Calculated properties

Compound	Symmetry	Case	Functional	Remark	Result
Ga₄AlPSb₄	#44	-	r2SCAN	-	hole mass (harmonic mean over directions) 0.102 m_e
zircon (ZrSiO₄)	-	bismuth dopant on a silicon site, 1 in 8	r2SCAN	-	net spin moment of the cell 1 μB; largest spin moment on one atom 0.174 μB
nickel aluminate (NiAl₂O₄)	#141	chromium dopant on an aluminum site, 1 in 8	vdW-DF-C09	doubtful: it includes the strain energy of another functional's geometry	substitution energy 2.85 eV
YPdNiIn(110) surface	#216	9.3 Å film	r2SCAN	-	density of states within about 0.2 eV of the Fermi level 0.585 states/eV per atom
Sc₆Se₂S₃	#12	chlorine dopant on a sulfur site (site 2 of 2), 1 in 9	r2SCAN+SOC	-	density of states within about 0.4 eV of the Fermi level 0.564 states/eV per atom
AuGaBrI₃	#1	free-standing 2D crystal, 1 layer	rev-vdW-DF2	doubtful	hole mass (harmonic mean over directions) 1.072 m_e
Ti₁₃Mo₁₃Si₂C₂₄	#1	middle pair	HSE06	-	density of states within about 0.4 eV of the Fermi level 0.073 states/eV per atom
BaRuPtO₆(11-20) surface	#149	5.3 Å film	MACE-MPA-0 (machine-learned potential)	-	surface energy 0.62 J/m2
bcc vanadium	-	substitutional lutetium, 1 in 32	PBEsol	-	lattice constant a 2.983 Å; mean distance from the doped site to its 8 nearest neighbours 2.718 Å; change in volume per atom 2.378 %
ferrous sulfate (FeSO₄)	#31	(100)-oriented surface, 8.9 Å film	PBEsol	not the ground state	electron affinity 4.99 eV
Sc₄PdZnGa₂(11-20) surface	#166	7.0 Å film	PBEsol	-	surface energy 1.41 J/m2
dizirconium carbide (Zr₂C)	-	(001) slab, about 9 Å thick, with Ti for the outermost Zr	PBEsol	-	mean distance to the nearest neighbour 2.164 Å; height between the outermost atoms 6.814 Å; distance from a replaced site to the nearest atom of the rest of the film 2.087 Å